Simulation summary

Crystal & Symmetry & Case & Method & Remark & Result \\
\hline
lead-tin yellow type I (Pb2SnO4) & P42/mbc, No. 135 & absolute temperature 300 K & r2SCAN & - & κL along a in a single 100 nm grain 1.5 W/m·K; κL ∥ b (within one 100 nm grain) 1.5 W/m·K; phonon thermal conductivity in the c direction inside one 100 nm grain 3.4 W/m·K \\
Ba(OH)2·3H2O & Pnma, No. 62 & holes in the valence band & r2SCAN+SOC & The holes are so heavy that they may hop rather than move in bands, which the calculation assumes & Seebeck coefficient at 900 K and a carrier concentration of 1e+18 cm⁻³ 860 uV/K; Seebeck coefficient at 900 K and a carrier concentration of 1e+19 cm⁻³ 662 uV/K; Seebeck coefficient at 900 K and a carrier concentration of 1e+20 cm⁻³ 463 uV/K; Seebeck coefficient at 900 K and a carrier concentration of 1e+21 cm⁻³ 265 uV/K \\
ordered HgSe0.75S0.25 & Pmn21, No. 31 & holes in the valence band & r2SCAN+SOC & The undoped crystal's own electrons and holes change the coefficient by 10 μV/K or more up to 10¹⁹ per cm³ at 300 K, up to 10²⁰ at 600 K and up to 10²⁰ at 900 K, and the second set's often at heavier doping and lower temperature too. Those values, of which some even have their sign reversed, hang on the gap, and on giving electrons and holes the same relaxation time. r2SCAN usually makes a gap too narrow. HSE06 gives these bands a gap of 0.01 eV & maximum PF/τ at 300 K with a Seebeck coefficient of at least 100 μV/K in magnitude 5.8 ×10¹⁰ W/(m K² s) \\
BiPtSbO6 & P-31c, No. 163 & absolute temperature 600 K & r2SCAN & - & κL along a in a single 100 nm grain 3.4 W/m·K; κL ∥ b (within one 100 nm grain) 3.4 W/m·K; phonon thermal conductivity in the c direction inside one 100 nm grain 2.6 W/m·K \\